Calculated properties

r2SCAN+U predicts that GdMnSbO6 (P312) has a nearest neighbours (Mn–O) of 1.91 Å, a nearest neighbours (Sb–O) of 1.98 Å and a nearest neighbours (Gd–O) of 2.34 Å.

r2SCAN+rVV10 predicts that Bi1 Pb2 Rb2 Sb1 (#156) has an electrons per atom (filled shells, Bi 6s) of 1.7, a band centre from the valence band top (filled shells, Bi 6s) of -10.52 eV, an electrons per atom (filled shells, Bi 6p) of 3.6, a band centre from the valence band top (filled shells, Bi 6p) of -1.85 eV, an electrons per atom (filled shells, Sb 5s) of 1.7 and a band centre from the valence band top (filled shells, Sb 5s) of -8.84 eV.